Computed values

MgHg2CdS4 [I-42m], electrons
functional: r2SCAN with spin–orbit coupling
largest ratio of power factor to scattering time at 300 K: 1.5 ×10¹⁰ W/(m K² s)
largest ratio of power factor to scattering time at 600 K: 4.1 ×10¹⁰ W/(m K² s)
largest ratio of power factor to scattering time at 900 K: 7.5 ×10¹⁰ W/(m K² s)

SnBa [Cmcm]
functional: PBEsol with spin–orbit coupling
electron–phonon coupling constant λ: 0.19
percentage of the electron-phonon coupling constant λ from the three lowest branches: 33 %
superconducting critical temperature T$_{c}$: 0.00 K
T$_{c}$^aniso: 0.00 K
electronic specific heat coefficient γ including electron-phonon enhancement: 1.9 mJ/(K² mol of formula units)
total density of states at E$_{F}$ (spin up + spin down): 0.34 per eV per atom